[hybrid DFT (HSE06)] O vacancy with added N near the amorphous HfO2/amorphous SiO2 interface (model 2), 0.3 Å into the amorphous HfO2 from interface 1 (remark: one site in one model; a lower structure may be missing; not checked against measurements): energy of reaction for passivation, atoms referenced to N2 molecules, Fermi energy at midgap of a-HfO2 (negative = exothermic) = 0.63 eV, passivation reaction energy at the midgap Fermi level of amorphous HfO2, NH3 consumed and 3/2 H2 formed (negative if exothermic) = 1.74 eV
[HISS] N-decorated As vacancy near the Al2O3 interface on the As-terminated GaAs(001) surface, 0.7 Å into the GaAs from interface 1, the upper As-terminated (001) face of GaAs against Al2O3 (remark: one site in one model; includes a wider rearrangement of the stack; the defect moves or rebonds away from this site; not checked against measurements): E_pass (vs. N2 molecules, EF at GaAs midgap, exothermic if negative) = -1.62 eV, energy of passivation by NH3 with release of 3/2 H2 (exothermic if negative), Fermi level at mid-gap of GaAs = -0.40 eV
[DFT (r2SCAN)] V_O + N near the interface of amorphous SiO2 on beta-Ga2O3(-201), 1.0 Å into the β-Ga2O3 from interface 1 (remark: one site in one model; not checked against measurements): passivation reaction energy (negative if exothermic) exchanging atoms with N2 molecules (Fermi level at mid-gap of β-Ga2O3) = 0.65 eV, passivation reaction energy (negative if exothermic) from NH3, releasing 3/2 H2 (Fermi level at mid-gap of β-Ga2O3) = 1.64 eV